When monoclinic C6 Nb2 Ta1 Ti3 (space group P2/m, monoclinic) is calculated with DFT (r2SCAN), the mean atomic volume is 11 A^3/atom. When Cl_B in hexagonal B2 La1 Ru3 (space group P6/mmm, hexagonal) (1 in every 12 substituted) is calculated with DFT (PBE), the unit cell dimension a is 5.626 Å, the c lattice constant is 3.063 Å, the average distance from the dopant site to its 6 nearest neighbors is 2.356 Å and the change in cell volume per atom is 2.031 %. When the (10-10) surface of hexagonal C2 Ga1 V1 (space group P6_3mc, hexagonal) (thickness t = 5.7 Å) is calculated with optB88-vdW, the electron affinity χ is 4.9 eV. We ran DFT (PBE) on orthorhombic Cl3 I3 K2 Re1 (space group Fmm2, orthorhombic) and found that its net magnetization is 0.3 μB/atom. We ran DFT (PBE) on neutral Sb_As in cubic ordered InSb0.75As0.25 (space group P-43m, cubic) (32-atom cell, μi = μi(pure element)) and found that its defect formation enthalpy ΔHf is 0.1 eV. We ran DFT (PBEsol) on the (11-20) surface of LaGa2 (space group P6/mmm) (10.7 Å film) and found that its surface formation energy is 1.4 J/m2. When neutral H_i in tetragonal Ba2 Nb1 O6 Ti1 (space group P4/mmm, tetragonal) (30-atom cell, μi = μi(pure element)) is calculated with revPBE (remark: doubtful: it includes the strain energy of another functional's geometry), the defect formation enthalpy ΔHf is 1.8 eV. When a nanosheet of hexagonal B1 N1 (space group P-6m2, hexagonal) (1-layer) is calculated with PET-OMat-S (machine-learned potential) (remark: doubtful: it includes the strain energy of another functional's geometry), the formation energy per atom is -1.3 eV atom⁻¹. We ran DFT (PBEsol) on orthorhombic ordered Zr0.75Ti1.25N (space group Amm2, orthorhombic) and found that its unit cell dimension a is 6.219 Å, its b-axis length is 6.947 Å and its c lattice constant is 7.450 Å. We ran PET-OMAD-S (machine-learned potential) on tetragonal Al4 Cu1 Zn1 (space group I422, tetragonal) and found that its VRH shear modulus G is 35.61 GPa, its E_VRH is 94.39 GPa, its c11 is 143.8 GPa, its c12 is 57.39 GPa, its c13 is 65.39 GPa and its c33 is 146.6 GPa. We ran DFT (PBEsol) on a sheet of Si3H (with Cl for the outermost H) and found that its electron affinity χ is 4.8 eV. When the (11-20) surface of trigonal Al1 Ga1 N1 P1 (space group P3m1, trigonal) (thickness t = 6.9 Å) is calculated with AM05 (remark: doubtful: it includes the strain energy of another functional's geometry), the surface formation energy is 0.4 J/m2. When the (100) surface of tetragonal Ge1 Zn3 (space group I4/mmm, tetragonal) (thickness t = 6.0 Å) is calculated with DFT (PBE), the WF is 4.4 eV. When the (110) surface of YScInN3 (space group I4mm) (4.7 Å film) is calculated with DFT-LDA, the electron affinity χ is 3.3 eV. We ran DFT (PBE) on neutral V_Zr (site 2 of 2) in orthorhombic ordered Hf0.25Zr0.75O2 (space group Pmm2, orthorhombic) (supercell of 24 atoms) and found that its average nearest-neighbor outward relaxation at the defect site is 0.129 Å and its displacement d_max of the most displaced host atom is 0.183 Å. In experiments on NbS2 (phase not stated), the formation enthalpy is -356 kJ/mol (298.15 K). We ran DFT-LDA on 3R-NbS2 (space group R3m) (remark: doubtful: it includes the strain energy of another functional's geometry) and found that its formation energy per atom is -1.2 eV atom⁻¹.